Simulation summary

Formula	Symmetry	Functional	Remark	Result
ThZn2	P6/mmm	r2SCAN	metallic, and in good metals electrons carry most of the heat	Pugh ratio (K/G) 2.47; speed of longitudinal sound waves 3.63 km s⁻¹; transverse wave speed c_T 1.86 km s⁻¹; Debye velocity 2.09 km s⁻¹; Debye characteristic temperature 224 K; κ_ph,min 0.53 W/(m·K)
Mn3Pd7	C2/m	r2SCAN	-	slope of ln(magnetic moment) vs. ln(volume) 0.26; bulk modulus 156 GPa
Sr2Ni3IrSn4	P-4m2	r2SCAN	-	saturation magnetization 0.028 T; DOS spin polarization at E_F 3 %
La2HfO5	Pnma	r2SCAN	-	shear modulus G 54.6 GPa; Young's modulus (Y) 143 GPa; Poisson's ratio σ 0.31; theoretical density 6.79 g/cc; bulk modulus 122 GPa; universal anisotropy index A^U 0.23
Au2Zn	I4/mmm	r2SCAN	-	plasma frequency 8.55 eV; v_F,rms 13.4 ×10⁵ m/s; electrical resistivity times electron MFP 9.22 ×10⁻¹⁶ Ω m²; lowest free-carrier plasma energy 8.51 eV; largest principal plasma frequency 8.62 eV; resistivity × MFP along the best axis 9.13 ×10⁻¹⁶ Ω m²
Y6PtS5	C2/m	r2SCAN	metallic, and in good metals electrons carry most of the heat	Wiedemann–Franz electronic thermal conductivity at 300 K 12 W/(m·K); Pugh ratio (K/G) 1.61; speed of longitudinal sound waves 5.25 km s⁻¹; transverse wave speed c_T 3.06 km s⁻¹; Debye velocity 3.39 km s⁻¹; Debye characteristic temperature 361 K; κ_ph,min 0.81 W/(m·K)
Sr6Rh2NI3	C2/m	r2SCAN+rVV10	-	formation enthalpy -0.99 eV atom⁻¹
Hf3Zn7Al2	R-3m	r2SCAN	-	theoretical E_gap 0.00 eV